First-principles data

Q: What does r2SCAN on HSE06 geometries give for an Ag-on-Ga substitution in GaAs (charge -1, spin 1/2, about C1 symmetry, nucleus: As with 4 Ga at 2.46 to 2.47 Å, 3.96 Å from the atom with the most spin) (remark: sensitive to the k-mesh; rough, as it's sensitive to the k-mesh)?
A: The ⁷⁵As NQCC is -7.14 MHz.